First-principles data

Formula, Space group, System, Functional, Remark, Result
palladium silicide, P-62m, Pd monovacancy, r2SCAN, "not checked against measurements; the vibrations may not be converged with the k-points; the crystal distorts easily, so it may depend on the cell; may be far off, as the crystal is nearly unstable; an unusually small prefactor, for which the harmonic approximation is untested", Vineyard attempt frequency in the basal plane 0.00024 THz
Si adatom on the Si-terminated (011) surface of MnP-type NiSi, -, "bulk-truncated surface, most stable termination", r2SCAN, not checked against measurements, "harmonic TST attempt frequency for the [100] hop 4.9 THz; size of the imaginary frequency along the reaction coordinate at the transition state, migration along [100] 2.7 THz"
Y vacancy on Al-terminated D019 Al3Y(10-11), -, "bulk-truncated surface, most stable termination", r2SCAN, not checked against measurements; its lowest form is Al vacancy plus Al on Y's site; a lower path may exist; this ideal face wouldn't be stable in equilibrium, "Vineyard prefactor for hopping across [010] 1200 THz; absolute value of the imaginary vibrational frequency at the transition state, across [010] 1.4 THz"